{"formula": "clean (110) surface of tungsten", "case": "full inhibitor layer of thiophene (bound by thiophene → C4H4S*), surface cell area 1.48 nm², 2.7 molecules nm⁻²", "xc": "r2SCAN+rVV10", "diameter of the widest opening once the most weakly held molecule is removed [Å]": 3.8, "fraction of the surface covered by the molecules' van der Waals spheres": 0.85, "diameter of the widest opening [Å]": 2.5, "mean height of the molecules' top atoms above the surface [Å]": 3.0}
{"formula": "bare Ru(0001)", "case": "full inhibitor layer of ethanol (bound by EtOH → C2H5O* + ½ H2), 1.57 nm² cell, 5.7 molecules per nm²", "xc": "r2SCAN+rVV10", "diameter of the widest opening once the most weakly held molecule is removed [Å]": 1.6, "fraction of the surface covered by the molecules' van der Waals spheres": 0.93, "diameter of the widest opening [Å]": 1.1, "mean height of the molecules' top atoms above the surface [Å]": 4.6}